First-principles data

| compound | space group | system | theory | remark | electron effective mass m* [m₀] |
|---|---|---|---|---|---|
| rhombohedral Hg₂Mg₃S₄Se | R3m | -1% equibiaxial strain in (0001) | PW91 | - | 0.11 |
| cubic Ba₃GeS₄ | Pm3̄m | - | optB88-vdW | - | 0.23 |
| YNbO4 | P-4m2 | at 12 GPa | PBE | doubtful | 0.62 |
| cubic Na₆SbAsO₈ | P23 | - | PBEsol | - | 0.43 |
| rhombohedral WS₂ | - | -1.5% equibiaxial strain in (0001) | GFN1-xTB (tight binding) | - | 0.75 |
| orthorhombic Y₂ScInN₄ | Cccm | - | r2SCAN | - | 0.34 |
| B2O3 | R-3c | +1% biaxial strain in the (0001) plane | rev-vdW-DF2 | - | 0.66 |
| Ga3AlAs4 | Pm | +1.5% shear strain between [001] and [100] | SCAN | - | 0.05 |